According to HSE06, Pd on Hf's site in monoclinic HfO2 [P21/c] (charge +2, spin 1, about C1 symmetry, nucleus: Hf with 7 O at 2.02 to 2.29 Å, 2.29 Å from the atom with the most spin) (remark: hardly checked against measurements for such a metal; the isotropic part lacks core polarization) has an isotropic hyperfine coupling constant of ¹⁷⁷Hf of -14.1 MHz and an axial part (A∥ − A_iso)/2 of the ¹⁷⁷Hf hyperfine tensor of -0.46 MHz.